Calculated properties

DFT-r2SCAN run on ordered Hg0.5Zn0.5S (Pmn2_1) finished: conduction-band density-of-states effective mass = 0.13 m_0, CB effective density of states at 300 K = 1.2e+18 per cm³, spacing of the two lowest CBs = 1.08 eV, hole effective mass mh* = 0.58 m_0, density of states effective mass of holes = 0.91 m_0, effective density of states in the valence band at 300 K = 2.2e+19 per cm³